The band of the symmetric C-H stretch of CH3 bonded to Si (3 modes per cell) at the reacting site before the step O-SiMe3* + WF6 → O-WF5* + SiMe3F (earlier: SiMe3(NMe2) binds at O-H and loses NMe2 as HNMe2) on alpha-cristobalite SiO2 (101) surface carrying 4.9 × 10¹⁴ single silanols/cm² (1.6 nm² cell) was studied in DFT-PBEsol (remark: not checked against measurements; rough, from few k-points), where its IR band intensity per simulation cell (sum over both field directions parallel to the surface) equals 7.0 km/mol.